Calculated properties

formula	symmetry	functional	result	experiment
Ga₆Fe₆Ti	Immm	r2SCAN	density 7.48 g/cm³; energy above competing phases -6 meV/atom; cohesive energy 4.04 eV/atom; states at Fermi level 0.42 per eV per atom	-
InSb7(PO4)8	Cm	rev-vdW-DF2	density 4.41 g/cm³; energy above competing phases 19 meV/atom	-
Cu12IrO4(PO4)3	P1	r2SCAN	density 5.90 g/cm³; energy above competing phases 148 meV/atom; cohesive energy 4.48 eV/atom	-
Ir2Si	Pnma	r2SCAN	density 16.98 g/cm³; energy above competing phases 75 meV/atom; cohesive energy 6.80 eV/atom; states at Fermi level 0.45 per eV per atom	density 17.066 g/cm³ (X-ray)
Si₂Se	Cmcm	r2SCAN	density 3.17 g/cm³; energy above competing phases 58 meV/atom; cohesive energy 4.16 eV/atom	-
GaY₆Se₅	C2/m	r²SCANh	density 5.67 g/cm³; energy above competing phases -6 meV/atom	-
Zr₃Ca₄O₁₀	Pbca	r2SCAN	density 4.36 g/cm³; energy above competing phases 17 meV/atom; cohesive energy 6.69 eV/atom	-
In₂Y₄O	P2₁/m	r²SCAN+rVV10	density 5.46 g/cm³; energy above competing phases 44 meV/atom; cohesive energy 4.96 eV/atom; states at Fermi level 0.33 per eV per atom	-
Nb₂TaC₂	Immm	r2SCAN	density 9.94 g/cm³; energy above competing phases 42 meV/atom; cohesive energy 7.85 eV/atom; states at Fermi level 0.34 per eV per atom	-
CdLi₂SiSe₄	I4̄2m	r²SCAN+rVV10	density 4.15 g/cm³; energy above competing phases 8 meV/atom; cohesive energy 3.47 eV/atom	-
VBa₁₅P₄₈	P1	r²SCAN+rVV10	density 3.78 g/cm³; energy above competing phases 56 meV/atom; cohesive energy 4.03 eV/atom	-
AlIrZr	P6̄2m	r2SCAN	density 9.91 g/cm³; cohesive energy 6.47 eV/atom; states at Fermi level 0.571 per eV per atom	-
LiSbTe₂	R3̄m	r²SCAN+rVV10	density 5.68 g/cm³; energy above competing phases 21 meV/atom; cohesive energy 2.86 eV/atom	-
Ce₅Si₃	P6₃/mcm	r²SCAN+rVV10	density 6.07 g/cm³; energy above competing phases 41 meV/atom; cohesive energy 5.10 eV/atom; states at Fermi level 1.07 per eV per atom	Ce5Si3 (I4/mcm): density 6.079 g/cm³ (X-ray)
Zr4AlN2	P63/mmc	r2SCAN	density 6.07 g/cm³; energy above competing phases 103 meV/atom; cohesive energy 6.37 eV/atom; states at Fermi level 0.40 per eV per atom	-
Sn₄Tl₃Au₄	Immm	r2SCAN	density 11.30 g/cm³; energy above competing phases 10 meV/atom; cohesive energy 3.08 eV/atom; states at Fermi level 0.36 per eV per atom	-
In₇Ni₃	Im3̄m	r2SCAN	density 8.40 g/cm³; energy above competing phases -17 meV/atom; cohesive energy 3.25 eV/atom; states at Fermi level 0.21 per eV per atom	-
Pd₅Mg₂Te	Pbam	r2SCAN	density 9.07 g/cm³; energy above competing phases 16 meV/atom; cohesive energy 3.83 eV/atom; states at Fermi level 0.44 per eV per atom	-
BiAg₃O₃	I4₁	r2SCAN	density 8.62 g/cm³; energy above competing phases 3 meV/atom; cohesive energy 3.34 eV/atom	-
Fe₂B₂O₅	P1̄	r2SCAN	density 3.94 g/cm³; energy above competing phases 72 meV/atom; cohesive energy 5.98 eV/atom	-
γ-Nb₅Si₃	-	r2SCAN	density 7.02 g/cm³; energy above competing phases 107 meV/atom; cohesive energy 6.40 eV/atom; states at Fermi level 0.51 per eV per atom	density 7.05 g/cm³ (hexagonal, stabilized by carbon, nitrogen and boron)
Cu₃AsTe₄	I4̄2m	r²SCAN+rVV10	density 6.18 g/cm³; energy above competing phases 13 meV/atom; cohesive energy 3.22 eV/atom; states at Fermi level 0.28 per eV per atom	-
GaK₃Se₃	P2₁/c	r²SCAN+rVV10	density 3.32 g/cm³; energy above competing phases -18 meV/atom; cohesive energy 3.25 eV/atom	-
SrRh2O4	Fd-3m	r2SCAN	density 6.43 g/cm³; cohesive energy 4.97 eV/atom	-